Simulation summary

Q: What does r2SCAN give for Y6CoZn in I4/mmm?
A: The electric field gradient (EFG) Vzz at cobalt nuclei is 0.34 ×10²¹ V/m², the EFG asymmetry (Co) is 0.46, the unsigned quadrupole coupling constant (QCC) of Co is 3.46 MHz, the highest Co NQR frequency is 0.726 MHz, the electric field gradient (EFG) Vzz at zinc nuclei is 0.93 ×10²¹ V/m² and the EFG asymmetry (Zn) is 0.69.

Q: What does r2SCAN give for rhombohedral Cr3Na3Se8Ta in R-3m?
A: The electric field gradient (EFG) Vzz at sodium nuclei is -0.31 ×10²¹ V/m², the EFG asymmetry (Na) is 0.43, the unsigned quadrupole coupling constant (QCC) of Na is 0.778 MHz, the highest Na NQR frequency is 0.401 MHz, the electric field gradient (EFG) Vzz at chromium nuclei is -2.18 ×10²¹ V/m² and the EFG asymmetry (Cr) is 0.11.

Task: estimate the r2SCAN result for Sc12Co5Sb in Immm.
Answer: electric field gradient (EFG) Vzz at antimony nuclei -4.21 ×10²¹ V/m², EFG asymmetry (Sb) 0.68, unsigned quadrupole coupling constant (QCC) of Sb 55.3 MHz and highest Sb NQR frequency 15.4 MHz

Q: What does r²SCAN+U give for orthorhombic BO6V3 in Pnma?
A: The electric field gradient (EFG) Vzz at boron nuclei is -0.57 ×10²¹ V/m², the EFG asymmetry (B) is 0.42, the unsigned quadrupole coupling constant (QCC) of B is 0.561 MHz and the highest B NQR frequency is 0.288 MHz.

Task: estimate the r2SCAN result for Nb2(PO4)3 in Pbcn.
Answer: electric field gradient (EFG) Vzz at niobium nuclei 4.24 ×10²¹ V/m², EFG asymmetry (Nb) 0.77, unsigned quadrupole coupling constant (QCC) of Nb 32.8 MHz and highest Nb NQR frequency 5.19 MHz

Task: estimate the r2SCAN result for monoclinic CuMnS3Sr in P2_1/m.
Answer: electric field gradient (EFG) Vzz at strontium nuclei 1.01 ×10²¹ V/m², EFG asymmetry (Sr) 0.16, unsigned quadrupole coupling constant (QCC) of Sr 7.45 MHz, highest Sr NQR frequency 1.24 MHz, electric field gradient (EFG) Vzz at copper nuclei 1.63 ×10²¹ V/m² and EFG asymmetry (Cu) 0.28

Q: What does r2SCAN give for Sc4NSe3 in Cmmm?
A: The electric field gradient (EFG) Vzz at nitrogen nuclei is -1.34 ×10²¹ V/m², the EFG asymmetry (N) is 0.46, the unsigned quadrupole coupling constant (QCC) of N is 0.664 MHz and the highest N NQR frequency is 0.575 MHz.

Task: estimate the r2SCAN result for tetragonal BiCaMg2N in P4/mmm.
Answer: electric field gradient (EFG) Vzz at calcium nuclei -6.75 ×10²¹ V/m², EFG asymmetry (Ca) 0.00, unsigned quadrupole coupling constant (QCC) of Ca 6.66 MHz, highest Ca NQR frequency 1.43 MHz, electric field gradient (EFG) Vzz at magnesium nuclei -4.01 ×10²¹ V/m² and EFG asymmetry (Mg) 0.10

Task: estimate the r2SCAN result for monoclinic AuCu8Ni2 in C2/m.
Answer: electric field gradient (EFG) Vzz at nickel nuclei -0.49 ×10²¹ V/m², EFG asymmetry (Ni) 0.10, unsigned quadrupole coupling constant (QCC) of Ni 1.93 MHz and highest Ni NQR frequency 0.966 MHz

Task: estimate the r2SCAN result for Rh3Bi2Se2 in C2/m.
Answer: electric field gradient (EFG) Vzz at selenium nuclei 8.08 ×10²¹ V/m² and EFG asymmetry (Se) 0.71

Q: What does r2SCAN give for hexagonal Al6ScY2 in P6/mmm?
A: The electric field gradient (EFG) Vzz at aluminum nuclei is 1.99 ×10²¹ V/m², the EFG asymmetry (Al) is 0.46, the unsigned quadrupole coupling constant (QCC) of Al is 7.06 MHz and the highest Al NQR frequency is 2.04 MHz.

Q: What does r2SCAN give for tetragonal strontium gallium tantalate in I4/m?
A: The electric field gradient (EFG) Vzz at strontium nuclei is -2.20 ×10²¹ V/m², the EFG asymmetry (Sr) is 0.00, the unsigned quadrupole coupling constant (QCC) of Sr is 16.2 MHz, the highest Sr NQR frequency is 2.70 MHz, the electric field gradient (EFG) Vzz at gallium nuclei is 0.37 ×10²¹ V/m² and the EFG asymmetry (Ga) is 0.00.

Task: estimate the r²SCAN+rVV10 result for monoclinic NpS4SnTl2 in P2/m.
Answer: electric field gradient (EFG) Vzz at tin nuclei 1.53 ×10²¹ V/m² and EFG asymmetry (Sn) 0.56

Q: What does r2SCAN give for monoclinic BrNbO8Pb2Se2 in P2_1?
A: The electric field gradient (EFG) Vzz at niobium nuclei is -5.72 ×10²¹ V/m², the EFG asymmetry (Nb) is 0.61, the unsigned quadrupole coupling constant (QCC) of Nb is 44.3 MHz, the highest Nb NQR frequency is 7.15 MHz, the electric field gradient (EFG) Vzz at bromine nuclei is 4.12 ×10²¹ V/m² and the EFG asymmetry (Br) is 0.76.

Q: What does r2SCAN give for Mn2AsP in P-6m2?
A: The electric field gradient (EFG) Vzz at manganese nuclei is -2.48 ×10²¹ V/m², the EFG asymmetry (Mn) is 0.00, the unsigned quadrupole coupling constant (QCC) of Mn is 19.8 MHz, the highest Mn NQR frequency is 5.94 MHz, the electric field gradient (EFG) Vzz at arsenic nuclei is 0.36 ×10²¹ V/m² and the EFG asymmetry (As) is 0.08.

Task: estimate the r2SCAN result for KNaCmTaO5 in P4/nmm.
Answer: electric field gradient (EFG) Vzz at potassium nuclei 1.91 ×10²¹ V/m², EFG asymmetry (K) 0.00, unsigned quadrupole coupling constant (QCC) of K 2.79 MHz, highest K NQR frequency 1.39 MHz, electric field gradient (EFG) Vzz at sodium nuclei 0.72 ×10²¹ V/m² and EFG asymmetry (Na) 0.00

Q: What does r2SCAN give for tetragonal Cs3O4Pt in I4/mmm?
A: The electric field gradient (EFG) Vzz at oxygen nuclei is -8.78 ×10²¹ V/m², the EFG asymmetry (O) is 0.06, the unsigned quadrupole coupling constant (QCC) of O is 5.43 MHz and the highest O NQR frequency is 1.63 MHz.

Q: What does r²SCAN+rVV10 give for monoclinic Br4HgKNa in P2_1/m?
A: The electric field gradient (EFG) Vzz at potassium nuclei is -1.01 ×10²¹ V/m², the EFG asymmetry (K) is 0.20, the unsigned quadrupole coupling constant (QCC) of K is 1.48 MHz, the highest K NQR frequency is 0.742 MHz, the electric field gradient (EFG) Vzz at sodium nuclei is -0.61 ×10²¹ V/m² and the EFG asymmetry (Na) is 0.16.

Q: What does r2SCAN give for Y5ScS6 in C2/m?
A: The electric field gradient (EFG) Vzz at scandium nuclei is 0.24 ×10²¹ V/m², the EFG asymmetry (Sc) is 0.18, the unsigned quadrupole coupling constant (QCC) of Sc is 1.29 MHz and the highest Sc NQR frequency is 0.275 MHz.

Task: estimate the r2SCAN result for orthorhombic InRh2Si in Pmmn.
Answer: electric field gradient (EFG) Vzz at silicon nuclei 2.40 ×10²¹ V/m² and EFG asymmetry (Si) 0.42

Task: estimate the r2SCAN result for tetragonal PPt3Y in P4mm.
Answer: electric field gradient (EFG) Vzz at yttrium nuclei 3.23 ×10²¹ V/m², EFG asymmetry (Y) 0.00, electric field gradient (EFG) Vzz at phosphorus nuclei -1.85 ×10²¹ V/m² and EFG asymmetry (P) 0.00

Task: estimate the r2SCAN result for Ra2SrSc2O6 in I4/mmm.
Answer: electric field gradient (EFG) Vzz at radium nuclei -6.30 ×10²¹ V/m², EFG asymmetry (Ra) 0.00, electric field gradient (EFG) Vzz at strontium nuclei -2.85 ×10²¹ V/m², EFG asymmetry (Sr) 0.00, unsigned quadrupole coupling constant (QCC) of Sr 21.0 MHz and highest Sr NQR frequency 3.51 MHz

Task: estimate the r²SCAN+rVV10 result for orthorhombic BeCs2HfSe4 in Fddd.
Answer: electric field gradient (EFG) Vzz at cesium nuclei 5.65 ×10²¹ V/m², EFG asymmetry (Cs) 0.73, unsigned quadrupole coupling constant (QCC) of Cs 0.469 MHz, highest Cs NQR frequency 0.095 MHz, electric field gradient (EFG) Vzz at beryllium nuclei -0.075 ×10²¹ V/m² and EFG asymmetry (Be) 0.05

Q: What does r2SCAN give for zircon-type scandium arsenate in I4_1/amd?
A: The electric field gradient (EFG) Vzz at scandium nuclei is 1.77 ×10²¹ V/m², the EFG asymmetry (Sc) is 0.00, the unsigned quadrupole coupling constant (QCC) of Sc is 9.41 MHz, the highest Sc NQR frequency is 2.02 MHz, the electric field gradient (EFG) Vzz at arsenic nuclei is -3.69 ×10²¹ V/m² and the EFG asymmetry (As) is 0.00.

Q: What does r2SCAN give for orthorhombic CaLa3Pt2 in Pmc2_1?
A: The electric field gradient (EFG) Vzz at calcium nuclei is 0.71 ×10²¹ V/m², the EFG asymmetry (Ca) is 0.70, the unsigned quadrupole coupling constant (QCC) of Ca is 0.699 MHz and the highest Ca NQR frequency is 0.142 MHz.

Task: estimate the r2SCAN result for tetragonal Sb2ZnZr5 in I4/mcm.
Answer: electric field gradient (EFG) Vzz at zinc nuclei 4.15 ×10²¹ V/m², EFG asymmetry (Zn) 0.00, unsigned quadrupole coupling constant (QCC) of Zn 12.2 MHz, highest Zn NQR frequency 3.67 MHz, electric field gradient (EFG) Vzz at antimony nuclei 12.1 ×10²¹ V/m² and EFG asymmetry (Sb) 0.93

Task: estimate the r2SCAN result for triclinic Ag2F8ScSr in P-1.
Answer: electric field gradient (EFG) Vzz at silver nuclei -10.7 ×10²¹ V/m², EFG asymmetry (Ag) 0.64, electric field gradient (EFG) Vzz at strontium nuclei 4.52 ×10²¹ V/m², EFG asymmetry (Sr) 0.92, unsigned quadrupole coupling constant (QCC) of Sr 33.3 MHz and highest Sr NQR frequency 5.15 MHz

Task: estimate the r²SCAN+rVV10 result for triclinic iodine trichloride in P-1.
Answer: electric field gradient (EFG) Vzz at iodine nuclei -176 ×10²¹ V/m², EFG asymmetry (I) 0.06, unsigned quadrupole coupling constant (QCC) of I 2931 MHz and highest I NQR frequency 879 MHz

Q: What does r2SCAN give for cubic IrNb6Sn in Pm-3?
A: The electric field gradient (EFG) Vzz at niobium nuclei is -7.66 ×10²¹ V/m², the EFG asymmetry (Nb) is 0.53, the unsigned quadrupole coupling constant (QCC) of Nb is 59.2 MHz, the highest Nb NQR frequency is 9.65 MHz, the electric field gradient (EFG) Vzz at iridium nuclei is 0.00 ×10²¹ V/m² and the electric field gradient (EFG) Vzz at tin nuclei is 0.00 ×10²¹ V/m².

Task: estimate the r2SCAN result for orthorhombic Al10LuOs2 in Cmcm.
Answer: electric field gradient (EFG) Vzz at lutetium nuclei -4.90 ×10²¹ V/m², EFG asymmetry (Lu) 0.87, unsigned quadrupole coupling constant (QCC) of Lu 414 MHz and highest Lu NQR frequency 81.4 MHz

Q: What does r2SCAN give for orthorhombic Co2InLa in Pmma?
A: The electric field gradient (EFG) Vzz at lanthanum nuclei is 5.45 ×10²¹ V/m², the EFG asymmetry (La) is 0.26, the unsigned quadrupole coupling constant (QCC) of La is 27.1 MHz, the highest La NQR frequency is 5.78 MHz, the electric field gradient (EFG) Vzz at indium nuclei is -4.02 ×10²¹ V/m² and the EFG asymmetry (In) is 0.16.

Q: What does r2SCAN give for orthorhombic PdPtS2 in Pmna?
A: The electric field gradient (EFG) Vzz at sulfur nuclei is 3.56 ×10²¹ V/m², the EFG asymmetry (S) is 0.03, the unsigned quadrupole coupling constant (QCC) of S is 5.97 MHz and the highest S NQR frequency is 2.99 MHz.